Task: estimate the SOGGA result for TiZn2Si (P4/mmm, No. 123) ((001) in-plane biaxial strain of -1%) (remark: without LO-TO splitting).
Answer: highest zone-center phonon 368 cm-1

Q: What does GGA-PBEsol give for SrMgAl3 (I-4m2, No. 119) (remark: without LO-TO splitting)?
A: The highest zone-center phonon is 355 cm-1.

Q: What does r2SCAN+D3(BJ) give for ordered EuGa0.5Al0.5 (R3m, No. 160) (remark: doubtful: it relaxed to a cell whose proportions differ from the given one's by over 8%; without LO-TO splitting)?
A: The highest zone-center phonon is 334 cm-1.

Q: What does HSE12s give for Ru2NiAl3 (P-3m1, No. 164) (remark: without LO-TO splitting)?
A: The highest zone-center phonon is 365 cm-1.

Q: What does PET-MAD-S 1.6 (machine-learned potential) give for ordered Mg0.25Zn0.75Te0.25Se0.75 (Pm, No. 6) (remark: without LO-TO splitting)?
A: The highest zone-center phonon is 306 cm-1.

Task: estimate the rVV10 result for LaFClI (R3m, No. 160) ((0001) in-plane biaxial strain of +1.5%) (remark: without LO-TO splitting).
Answer: highest zone-center phonon 275 cm-1

Task: estimate the r²SCAN result for CdZn2S3 (P31m, No. 157) (remark: without LO-TO splitting).
Answer: highest zone-center phonon 334 cm-1

Task: estimate the r²SCAN result for ordered Sn0.2Ge0.8 (R3m, No. 160) (remark: without LO-TO splitting).
Answer: highest zone-center phonon 282 cm-1

Q: What does GGA-PBEsol give for Ti3GaC (Cmcm, No. 63) (-0.8% axial strain in the [001] direction) (remark: without LO-TO splitting)?
A: The highest zone-center phonon is 650 cm-1.

Task: estimate the PET-MAD-S 1.6 (machine-learned potential) result for Sr2GeTe2F2 (P-4m2, No. 115) (remark: without LO-TO splitting).
Answer: highest zone-center phonon 267 cm-1

Q: What does rigid-ion Morse (force field) give for Ca4ZnO5 (I4, No. 79) (shear strain of +1.8% between the [001] and [110] directions) (remark: without LO-TO splitting)?
A: The highest zone-center phonon is 564 cm-1.

Task: estimate the rVV10 result for Mg2Al2S3Te2 (P-3m1, No. 164) (at 1.5 GPa) (remark: without LO-TO splitting).
Answer: highest zone-center phonon 550 cm-1

Q: What does r²SCAN give for palladium monogermanide (PdGe) (P213, No. 198) (with the lattice vectors of NiGe) (remark: without LO-TO splitting)?
A: The highest zone-center phonon is 289 cm-1.

Task: estimate the r²SCAN result for Li3BrICl (Cc, No. 9) ((100) in-plane biaxial strain of +0.75%) (remark: without LO-TO splitting).
Answer: highest zone-center phonon 361 cm-1

Q: What does LDA give for Cu3Al (I4/mmm, No. 139) (remark: without LO-TO splitting)?
A: The highest zone-center phonon is 324 cm-1.

Q: What does LDA give for L12 trinickel silicide (remark: without LO-TO splitting)?
A: The highest zone-center phonon is 345 cm-1.

Q: What does rVV10 give for SnTa2S4Se2 (C2/m, No. 12) (remark: without LO-TO splitting)?
A: The highest zone-center phonon is 353 cm-1.

Q: What does MACE-MPA-0 (machine-learned potential) give for Na2LaYSe4 (P2/m, No. 10) (remark: without LO-TO splitting)?
A: The highest zone-center phonon is 200 cm-1.

Task: estimate the GGA-PBEsol result for PbHgS2 (Pmn21, No. 31) (at 1 GPa) (remark: without LO-TO splitting).
Answer: highest zone-center phonon 263 cm-1

Task: estimate the SevenNet-l3i5 (machine-learned potential) result for TiWNbC3 (P3m1, No. 156) (remark: without LO-TO splitting).
Answer: highest zone-center phonon 649 cm-1

Task: estimate the HSE result for CaZnSi (I41md) (remark: without LO-TO splitting).
Answer: highest zone-center phonon 321 cm-1

Q: What does r²SCAN give for Y2IrNi3 (R-3m, No. 166) (remark: without LO-TO splitting)?
A: The highest zone-center phonon is 254 cm-1.

Task: estimate the r²SCAN result for gallium monoxide (GaO) (Imm2, No. 44) (remark: without LO-TO splitting).
Answer: highest zone-center phonon 645 cm-1

Task: estimate the MACE-MPA-0 (machine-learned potential) result for MgCdPd3Si (R3m, No. 160) (-0.8% axial strain in the [1-100] direction) (remark: without LO-TO splitting).
Answer: highest zone-center phonon 332 cm-1